DFT results

| crystal | symmetry | system | theory | result |
|---|---|---|---|---|
| SnTiSrBaO₆ | Pmmm, no. 47 | - | MACE-MPA-0 (machine-learned potential) | formation energy -2.78 eV per atom |
| Sn₂Ni₂CuAg₃ | P4̄m2, no. 115 | biaxial ε∥ = +1.6%, (001) plane | PBEsol | density of states within about 0.2 eV of the Fermi level 0.433 states/eV per atom; mean in-plane stress, positive in tension 0.238 GPa |
| NiMg₃Sr₄F₁₆ | Cm, no. 8 | - | r2SCAN | largest spin moment on one atom 1.770 μB |
| PtGe₄Se₂Te₃ | Cm, no. 8 | - | PBEsol | mean distance from the Pt site to its 6 nearest neighbours 2.737 Å |
| Bi₄PO₄Cl | C2/m, no. 12 | - | PBE | lattice constant a 12.60 Å; lattice constant b 3.880 Å; lattice constant c 8.140 Å; density 8.241 g/cm³; mean distance to the nearest neighbour 2.399 Å; β of the conventional cell 102.0 ° |
| Ge₄SSeTe₂ | Pm, no. 6 | biaxial ε∥ = -2.4%, (001) plane | r2SCAN+rVV10 | lattice constant a 4.528 Å; lattice constant b 3.833 Å; lattice constant c 11.30 Å; density 5.562 g/cm³; mean distance to the nearest neighbour 2.582 Å; shortest distance from Te to its first shell of neighbours 2.703 Å |
| CuNi | Pm3̄m, no. 221 | - | PBEsol | density 9.360 g/cm³; mean distance to the nearest neighbour 2.415 Å; lattice constant a 2.789 Å; shortest distance from Ni to another atom 2.415 Å |
| Au₄N₃Cl₃ | C2, no. 5 | - | PBEsol | volume 18.7 Å³ per atom |